Simulation summary

When the reaction O-[C3H9Si]* + Hf(NMe2)4 → O-Hf(NMe2)3* + [C3H9Si]NMe2 (Hf(NMe2)4 = tetrakis(dimethylamido)hafnium) at a full inhibitor layer of (dimethylamino)trimethylsilane (bound by SiMe3(NMe2) + H* → SiC3H9* + C2H7N; 2.3 per nm²), less one molecule per cell, on rutile SnO2(110) with 4.7 nm⁻² terminal OH and 4.7 nm⁻² bridging OH (surface cell area 1.29 nm², p = 10 Pa) is calculated with transition-state theory on rev-vdW-DF2//r²SCAN+rVV10 (remark: not checked against measurements; from a constrained structure, not a true saddle; other bonds change too; sensitive to the slab's thickness; with estimated vibrations), the log k (base 10, k in s⁻¹) for the surface reaction from the adsorbed state at 250 °C is -19.1.

When tetrakis(dimethylamido)hafnium adsorbed on a full inhibitor layer of 1-octanethiol (bound by OctSH → C8H17S* + ½ H2; 6.1 per nm²) on clean W(110) surface (1.48 nm² surface unit cell) is calculated with optB88-vdW//r²SCAN+rVV10 (remark: not checked against measurements), the non-dissociative adsorption energy (negative if bound) is -0.70 eV.

We ran transition-state theory on r²SCAN+rVV10 on the reaction C9H22NO3Si* → C9H21NO3Si + H* at a full inhibitor layer of (3-aminopropyl)triethoxysilane (bound by APTES → SiC9H22NO3* + ½ H2; 1.3 per nm²) on clean Ru(0001) surface (1.57 nm² surface unit cell) (remark: this method missed its lab check on layers' densities and losses; faster ways of decomposing weren't searched; the loss may only thin the layer) and found that its log₁₀ of the net reaction rate per surface site (s⁻¹) at 150 °C, side reactions ignored is -20.2, its log₁₀ of the net reaction rate per surface site (s⁻¹) at 250 °C, side reactions ignored is -12.0, its log₁₀ of the net reaction rate per surface site (s⁻¹) at 350 °C, side reactions ignored is -6.4 and its log₁₀ of the net reaction rate per surface site (s⁻¹) at 450 °C, side reactions ignored is -2.4.

When Mo(CO)6 adsorbed on a full inhibitor layer of trimethoxy(propyl)silane (bound by Si(nPr)(OMe)3 → SiC5H13O2* + CH3O*; 1.7 per nm²), less one molecule per cell, on bare TiN(100) (1.78 nm² cell) is calculated with rev-vdW-DF2//r²SCAN+rVV10 (remark: not checked against measurements; the adsorbed precursor has a lower state, perhaps behind a barrier), the non-dissociative adsorption energy (negative if bound) is -0.81 eV.

When bis(ethylcyclopentadienyl)ruthenium adsorbed on a full inhibitor layer of aniline (bound by aniline + OH* → C6H6N* + H2O; 3.3 per nm²) on hydroxylated hexagonal La2O3(0001), with 10.0 OH per nm² (1.20 nm² cell) is calculated with transition-state theory on HSE06-D3(BJ)//r²SCAN+rVV10 (remark: not checked against measurements; the slab has a lower form; the surface has many forms, and lower ones may exist; with estimated vibrations), the Arrhenius Ea for molecular desorption at 250 °C is 0.75 eV, the log10(k_des/s⁻¹) for molecular desorption at 150 °C is 9.3, the log10(k_des/s⁻¹) for molecular desorption at 250 °C is 11.0 and the log10(k_des/s⁻¹) for molecular desorption at 350 °C is 12.2.

We ran rev-vdW-DF2//r²SCAN+rVV10 on H2 adsorbed on wurtzite CoO(0001) with 5.7 bridging OH per nm² (a model of cobalt's native oxide), carrying the product of O-H* + Mo(NMe2)4 → O-Mo(NMe2)3* + HNMe2 (1.40 nm² surface unit cell) (remark: not checked against measurements; the precursor's own reaction is doubtful; the reference surface relaxed to a lower form; this method nearly closes the oxide's gap) and found that its non-dissociative adsorption energy (negative if bound) is -0.08 eV.

When methoxo(methyl)bis(methylcyclopentadienyl)hafnium adsorbed on dried a-SiO2 with strained, exposed Si sites and 1.4 free OH/nm² (1.45 nm² surface unit cell) is calculated with transition-state theory on HSE06-D3(BJ)//r²SCAN+rVV10 (remark: not checked against measurements; one patch of a glass that a learned potential made; the slab has a lower form), the Arrhenius Ea for molecular desorption at 250 °C is 2.06 eV, the log10(k_des/s⁻¹) for molecular desorption at 150 °C is -2.7, the log10(k_des/s⁻¹) for molecular desorption at 250 °C is 2.0, the log10(k_des/s⁻¹) for molecular desorption at 350 °C is 5.2 and the log10(k_des/s⁻¹) for molecular desorption at 450 °C is 7.5.

We ran transition-state theory on rev-vdW-DF2//r²SCAN+rVV10 on the reaction Ru(EtCp)* + H2 → RuH(EtCp)* + H* (with that H on an atom that held the fragment) on hydroxylated monoclinic ZrO2(-111), with 4.5 bridging OH per nm², carrying the product of O-H* + Ru(EtCp)(dmpd) → O-Ru(EtCp)* + Hdmpd (surface cell area 1.33 nm², p = 10 Pa) (remark: not checked against measurements; a barrierless path may exist; includes a rearrangement of the surface; the adsorbed and transition states count from slightly different forms of the surface; the product can fall back, so it assumes a further step that takes 1 s; the reference surface relaxed to a lower form; the surface rearranged as it relaxed; with estimated vibrations) and found that its log₁₀ of the net reaction rate per surface site (s⁻¹) at 150 °C, side reactions ignored is -5.1, its log₁₀ of the net reaction rate per surface site (s⁻¹) at 250 °C, side reactions ignored is -6.1, its log₁₀ of the net reaction rate per surface site (s⁻¹) at 350 °C, side reactions ignored is -6.8 and its log₁₀ of the net reaction rate per surface site (s⁻¹) at 450 °C, side reactions ignored is -7.3.

We ran transition-state theory on rev-vdW-DF2//r²SCAN+rVV10 on the reaction O-H* + Ru(EtCp)2 → O-Ru(EtCp)* + EtCpH (Ru(EtCp)2 = bis(ethylcyclopentadienyl)ruthenium) at a full inhibitor layer of (dimethylamino)trimethylsilane (bound by SiMe3(NMe2) + H* → SiC3H9* + C2H7N; 2.7 per nm²), less one molecule per cell, on amorphous MoO3 with 4.1 OH per nm² (a model of molybdenum's native oxide) (1.46 nm² cell, gas at 10 Pa) (remark: not checked against measurements; a lower path may exist; from a constrained structure, not a true saddle; one patch of a glass that a learned potential made; with estimated vibrations) and found that its log₁₀ of the net reaction rate per surface site (s⁻¹) at 150 °C, side reactions ignored is -18.1, its log₁₀ of the net reaction rate per surface site (s⁻¹) at 250 °C, side reactions ignored is -14.9 and its log₁₀ of the net reaction rate per surface site (s⁻¹) at 350 °C, side reactions ignored is -12.7.

We ran rev-vdW-DF2//r²SCAN+rVV10 on the reaction [C4H10O3P]* + HfCl4 → Cl* + [C4H10O3P]HfCl3* at a full inhibitor layer of butylphosphonic acid (bound by BuPO3H2 → PC4H10O3* + ½ H2; 5.4 per nm²), less one molecule per cell, on clean Co(0001) surface (1.47 nm² surface unit cell) (remark: not checked against measurements; the top may be a constrained point on the way into the layer) and found that its apparent activation energy relative to the separated reactants is 0.33 eV.

We ran HSE06-D3(BJ)//r²SCAN+rVV10 on the reaction O-[C2H6ClSi]* + Hf(NMe2)4 → O-Hf(NMe2)3* + [C2H6ClSi]NMe2 (Hf(NMe2)4 = tetrakis(dimethylamido)hafnium) at a full inhibitor layer of dichlorodimethylsilane (bound by SiMe2Cl2 + H* → SiC2H6Cl* + HCl; 3.3 per nm²), less one molecule per cell, on amorphous HfO2 with 6.7 OH per nm² (1.19 nm² cell) (remark: not checked against measurements; one patch of a glass that a learned potential made) and found that its reaction energy from the separated reactants to the adsorbed products is 0.23 eV and its reaction energy to the fully separated products, referenced to the separated reactants is -0.64 eV.

When the reaction HfCp2Me2 → HfC11H13* + CH3* (HfCp2Me2 = bis(cyclopentadienyl)dimethylhafnium) at a full inhibitor layer of aniline (bound by aniline → C6H6N* + ½ H2; 5.4 per nm²), less one molecule per cell, on clean Cu(111) surface (1.48 nm² surface unit cell) is calculated with r²SCAN+rVV10 (remark: not checked against measurements; a surface atom is drawn up, over an unknown barrier; from a constrained structure, not a true saddle), the apparent activation energy relative to the separated reactants is 4.22 eV, the activation barrier relative to the adsorbed state is 4.78 eV and the ΔE‡ shift of the TS level by the inhibitor (inhibited − uninhibited, best site on each) is 4.55 eV.